Ru(0001) surface covered by a quarter monolayer of oxygen on hcp sites in a (2×2) pattern, reaction MoCl5 → MoCl4* + Cl*, 1.01 nm² cell
functional: r2SCAN+rVV10
atoms-in-molecules (AIM) charge of the reacting Ru atom at the transition state: 0.36 e
atoms-in-molecules (AIM) charge of the reacting Mo atom at the transition state: 1.77 e
atoms-in-molecules (AIM) charge of the reacting Cl atom at the transition state: -0.43 e